Calculated properties

We ran DFT (PBEsol) on Sc2InAlN4 (space group C2/m) and found that its Θ$_{D}$ (elastic) is 721.9 K.

We ran DFT (PBEsol) on NiPtW (space group I4mm) and found that its Θ$_{D}$ (elastic) is 369.4 K.

We ran MACE-MPA-0 (machine-learned potential) on SrCdCu4O6 (space group Pmm2) and found that its Θ$_{D}$ (elastic) is 303.6 K.

We ran DFT (PBEsol) on RbKZn2P2 (space group P-3m1) and found that its Θ$_{D}$ (elastic) is 318.7 K.

We ran DFT (PBEsol) on MgCaSrP$_{2}$ (space group Cmc2$_{1}$) and found that its Θ$_{D}$ (elastic) is 376.2 K.

When Sn$_{2}$NaKBr$_{6}$ (space group R3) is calculated with DFT (PBEsol), the Θ$_{D}$ (elastic) is 107.0 K.

When GaCs$_{2}$F$_{5}$ (space group P4/mmm) is calculated with hybrid DFT (HSE06), the Θ$_{D}$ (elastic) is 209.9 K.

When Sr5Ca3Ru2N8 (space group P1) is calculated with SevenNet-0 (machine-learned potential), the Θ$_{D}$ (elastic) is 253.0 K.

When ZrHfY (space group P3m1) is calculated with DFT (PBEsol), the Θ$_{D}$ (elastic) is 220.1 K.

When Ba$_{4}$SbTe$_{2}$Br (space group I4/mmm) is calculated with DFT (PBEsol), the Θ$_{D}$ (elastic) is 172.0 K.

When Ga$_{3}$InAsSb$_{3}$ (space group R3m) is calculated with hybrid DFT (HSE06), the Θ$_{D}$ (elastic) is 255.3 K.

We ran hybrid DFT (HSE06) on FeNbO4 (space group Cmmm) (remark: not the ground state) and found that its Θ$_{D}$ (elastic) is 657.8 K.

When SnAu$_{2}$Sc (space group P4/mmm) is calculated with hybrid DFT (HSE06), the Θ$_{D}$ (elastic) is 211.4 K.

We ran DFT (r2SCAN) on Sc3AlN4 (space group Cmmm) and found that its Θ$_{D}$ (elastic) is 924.1 K.

We ran hybrid DFT (HSE06) on RhV (space group Cmcm) and found that its Θ$_{D}$ (elastic) is 512.4 K.

When Al$_{2}$CuLiSe$_{4}$ (space group I$\bar{4}$) is calculated with DFT (PBEsol), the Θ$_{D}$ (elastic) is 278.0 K.

We ran DFT (r2SCAN) on LuTeCl (space group P4/nmm) and found that its Θ$_{D}$ (elastic) is 236.6 K.

We ran DFT (PBEsol) on Zr$_{3}$Mg (space group Pmmn) and found that its Θ$_{D}$ (elastic) is 336.7 K.

We ran DFT (PBEsol) on HgCs$_{4}$P$_{2}$ (space group R$\bar{3}$m) and found that its Θ$_{D}$ (elastic) is 115.8 K.

We ran SevenNet-l3i5 (machine-learned potential) on InCu$_{2}$Ba (space group Pmma) and found that its Θ$_{D}$ (elastic) is 172.3 K.

When AlGaAg$_{2}$O$_{4}$ (space group Pmma) is calculated with DFT (PBEsol), the Θ$_{D}$ (elastic) is 426.0 K.

We ran DFT (r2SCAN) on BeCdSn2P4 (space group I-4) and found that its Θ$_{D}$ (elastic) is 357.2 K.

We ran hybrid DFT (HSE06) on ZnCd$_{2}$S$_{2}$Te (space group P3m1) and found that its Θ$_{D}$ (elastic) is 220.1 K.

When Nb$_{5}$TaN$_{3}$ (space group Cm) is calculated with DFT (PBEsol), the Θ$_{D}$ (elastic) is 539.6 K.